Calculated properties

According to B2GP-PLYP-D3(BJ)//ωB97X-D3(BJ), the gas-phase dissociative ionization e⁻ + BMeI2 → BI2⁺ + CH3 + 2 e⁻ (remark: not checked against measurements) has a thermochemical threshold at 0 K of 11.01 eV. According to r²SCAN-D4//ωB97X-D3(BJ), the gas-phase ion-pair formation e⁻ + HfF3(OH) → HfF3⁺ + OH⁻ + e⁻ (remark: not checked against measurements) has a thermochemical threshold at 0 K of 12.09 eV. According to PBE0-D3(BJ)//ωB97X-D3(BJ), the reaction NiCl₂(C₂H₄)(g) + e⁻ → NiCl(C₂H₄)⁺(g) + Cl⁻(g) + e⁻ (remark: not checked against measurements) has a thermochemical threshold at 0 K of 7.72 eV. According to ωB97M-V//ωB97X-D3(BJ), the gas-phase DEA channel SnCl₃(O₂CH) + e⁻ → SnCl₂(O₂CH)⁻ (rearranged) + Cl (remark: not checked against measurements) has a thermochemical threshold at 0 K of -0.47 eV. According to r²SCAN-D4//ωB97X-D3(BJ), the gas-phase ion-pair formation e⁻ + ZnH(hmds) → Zn(hmds)⁺ + H⁻ + e⁻ (hmds: bis(trimethylsilyl)amido) (remark: not checked against measurements) has a thermochemical threshold at 0 K of 10.04 eV. At the ωB97M-V//ωB97X-D3(BJ) level, the gas-phase dissociative ionization e⁻ + PdCp(allyl) → Pd(allyl)⁺ + Cp + 2 e⁻ (remark: not checked against measurements) shows a thermochemical threshold at 0 K of 9.37 eV. According to PBE0-D3(BJ)//ωB97X-D3(BJ), the gas-phase ion-pair formation e⁻ + LaEtCl2 → LaCl2⁺ + C2H5⁻ + e⁻ (remark: not checked against measurements) has a thermochemical threshold at 0 K of 8.96 eV. According to r²SCAN-D4//ωB97X-D3(BJ), the gas-phase ion-pair formation e⁻ + SeO2Cl → SeO2⁺ + Cl⁻ + e⁻ (remark: not checked against measurements) has a thermochemical threshold at 0 K of 8.85 eV. At the ωB97M-V//ωB97X-D3(BJ) level, the gas-phase dissociative ionization e⁻ + AlMe(SiH3) → Al(SiH3)⁺ + CH3 + 2 e⁻ (remark: not checked against measurements) shows a thermochemical threshold at 0 K of 9.31 eV. According to PBE0-D3(BJ)//ωB97X-D3(BJ), gas-phase negative ion formation via e⁻ + CH₂F → CH₂ + F⁻ (remark: not checked against measurements) has a thermochemical threshold at 0 K of 1.90 eV. According to r²SCAN-D4//ωB97X-D3(BJ), the gas-phase dissociative electron attachment e⁻ + BH(OMe)2 → BH(OMe) + OCH3⁻ (remark: not checked against measurements) has a thermochemical threshold at 0 K of 4.09 eV. At the ωB97M-V//ωB97X-D3(BJ) level, the dissociative (e,2e) reaction of gas-phase Al(OAc)₂ leading to neutral Al(OAc) and structurally rearranged OAc⁺ (remark: not checked against measurements) shows a thermochemical threshold at 0 K of 11.33 eV. At the r²SCAN-D4//ωB97X-D3(BJ) level, the gas-phase dissociative electron attachment e⁻ + SnEt2Cl2 → SnEt2Cl + Cl⁻ (remark: not checked against measurements) shows a thermochemical threshold at 0 K of 0.43 eV. According to PBE0-D3(BJ)//ωB97X-D3(BJ), the gas-phase dissociative ionization e⁻ + MoO2EtCl → MoO2Et⁺ + Cl + 2 e⁻ (remark: not checked against measurements) has a thermochemical threshold at 0 K of 12.51 eV. At the CCSD(T)//ωB97X-D3(BJ) level, the gas-phase dissociative electron attachment e⁻ + CH2=CMeCOOMe → CH3OC(O)CCH2⁻ + CH3 (parent molecule: methyl methacrylate) (remark: not checked against measurements) shows a thermochemical threshold at 0 K of 2.64 eV. According to PBE0-D3(BJ)//ωB97X-D3(BJ), the gas-phase dissociative electron attachment e⁻ + InMe(CF3) → In(CF3)⁻ + CH3 (remark: not checked against measurements) has a thermochemical threshold at 0 K of 0.18 eV. At the PBE0-D3(BJ)//ωB97X-D3(BJ) level, the ionizing electron–Mo(CO)₅(PF₃) collision producing Mo(CO)₄(PF₃) + CO⁺ + 2e in the gas phase (remark: not checked against measurements) shows a thermochemical threshold at 0 K of 15.76 eV. At the CCSD(T)//ωB97X-D3(BJ) level, gas-phase negative ion formation via e⁻ + NFCl₂ → NFCl + Cl⁻ (remark: not checked against measurements) shows a thermochemical threshold at 0 K of -2.03 eV. According to B2GP-PLYP-D3(BJ)//ωB97X-D3(BJ), dissociative ionization of gas-phase AlClBr₂ by electron impact to give AlBr₂⁺ + Cl + 2e⁻ (remark: not checked against measurements) has a thermochemical threshold at 0 K of 12.34 eV. According to r²SCAN-D4//ωB97X-D3(BJ), the gas-phase dissociative electron attachment e⁻ + Se(NMe2)(OH) → Se(OH) + NMe2⁻ (remark: not checked against measurements) has a thermochemical threshold at 0 K of 1.67 eV. According to ωB97M-V//ωB97X-D3(BJ), the gas-phase ion-pair formation e⁻ + NbO(OMe)2 → Nb(OMe)2⁺ + O⁻ + e⁻ (remark: not checked against measurements; unsure, as CCSD(T) disagrees) has a thermochemical threshold at 0 K of 12.24 eV. According to PBE0-D3(BJ)//ωB97X-D3(BJ), the gas-phase dissociative ionization e⁻ + RhCp(py) → RhCp⁺ + pyridine + 2 e⁻ (py: pyridine) (remark: not checked against measurements) has a thermochemical threshold at 0 K of 8.58 eV. At the B2GP-PLYP-D3(BJ)//ωB97X-D3(BJ) level, the gas-phase dissociative ionization e⁻ + SiMe2(NHtBu) → SiMe2 + NHtBu⁺ (rearranged) + 2 e⁻ (remark: not checked against measurements) shows a thermochemical threshold at 0 K of 8.15 eV. At the B2GP-PLYP-D3(BJ)//ωB97X-D3(BJ) level, the gas-phase dissociative ionization e⁻ + MoOCl(OEt) → MoO(OEt)⁺ + Cl + 2 e⁻ (remark: not checked against measurements) shows a thermochemical threshold at 0 K of 11.83 eV. According to CCSD(T)//ωB97X-D3(BJ), the reaction BiF₂(g) + e⁻ → BiF⁺(g) + F⁻(g) + e⁻ (remark: not checked against measurements) has a thermochemical threshold at 0 K of 8.78 eV. According to B2GP-PLYP-D3(BJ)//ωB97X-D3(BJ), the gas-phase dissociative ionization e⁻ + MeCH=NH → CH3CNH + H⁺ + 2 e⁻ (parent molecule: ethanimine) (remark: this method's mean absolute error is over its lab check's limit) has a thermochemical threshold at 0 K of 17.53 eV. At the r²SCAN-D4//ωB97X-D3(BJ) level, the gas-phase dissociative ionization e⁻ + Bi(NMe2)2 → Bi(NMe2)⁺ + NMe2 + 2 e⁻ (remark: not checked against measurements) shows a thermochemical threshold at 0 K of 8.11 eV. According to ωB97M-V//ωB97X-D3(BJ), the gas-phase dissociative ionization e⁻ + PH2Et → PH2 + C2H5⁺ + 2 e⁻ (remark: not checked against measurements) has a thermochemical threshold at 0 K of 10.96 eV. According to r²SCAN-D4//ωB97X-D3(BJ), the gas-phase dissociative electron attachment e⁻ + HfCl2(NH3) → HfCl(NH3) + Cl⁻ (remark: not checked against measurements) has a thermochemical threshold at 0 K of 1.58 eV. At the CCSD(T)//ωB97X-D3(BJ) level, the ionizing electron–Bi(OH)₃ collision producing Bi(OH)₂ + OH⁺ + 2e in the gas phase (remark: not checked against measurements) shows a thermochemical threshold at 0 K of 16.34 eV. According to PBE0-D3(BJ)//ωB97X-D3(BJ), the reaction ZrClBr₂(g) + e⁻ → ZrBr₂⁺(g) + Cl⁻(g) + e⁻ (remark: not checked against measurements) has a thermochemical threshold at 0 K of 8.79 eV. At the B2GP-PLYP-D3(BJ)//ωB97X-D3(BJ) level, the gas-phase electron-impact dissociative ionization e + TeH(CF₃) → TeH⁺ + CF₃ + 2e (remark: not checked against measurements) shows a thermochemical threshold at 0 K of 11.06 eV.